Simulation summary

* monoclinic Sr2Ru3O10(10-1) on top of tetragonal FePt(100): r2SCAN+rVV10 work of separation W_sep 3.57 J/m^2, shortest nearest-neighbor distance across the interface 1.87 angstrom, contact potential across the interface 1.79 eV
* rutile IrO2(100) on top of perovskite YCrO3(001): r2SCAN+rVV10 (remark: this method failed a lab check: work of separation) work of separation W_sep 3.78 J/m^2